Simulation summary

Crystal, System, Theory, Remark, Result
"atomic Cl adsorbed on chlorinated α-Al2O3(0001), with 5.1 terminal Cl and 5.1 bridging OH per nm²", 0.73/nm² coverage, HSE06-D3//r²SCAN+rVV10, not checked against measurements, "electronic adsorption energy ΔE_ads, exothermic negative -0.72 eV; adsorption energy referenced to half a gas-phase Cl2 molecule 0.59 eV"
AlMe3 adsorbed on bare AlN(10-10), 1.08 intact molecules per nm², ωB97M-V//r²SCAN+rVV10, "not checked against measurements; counts from the monomer, though the vapour can be largely dimers; at best metastable, as a reacted form is lower in r2SCAN+rVV10", "electronic adsorption energy ΔE_ads, exothermic negative -3.05 eV"
H2O adsorbed on bare Ru(10-10), "coverage 1.09 per nm², intact", vdW-DF2, the same calculation in r2SCAN+rVV10 missed its lab check, "electronic adsorption energy ΔE_ads, exothermic negative -0.53 eV"
SiPh(OMe)3 adsorbed on α-cristobalite SiO2(101) with 2.4 OSiMe3 and 2.4 OH per nm², 0.61 intact molecules per nm², ωB97M-V//r²SCAN+rVV10, not checked against measurements; one of several forms of this termination, "electronic adsorption energy ΔE_ads, exothermic negative -0.96 eV"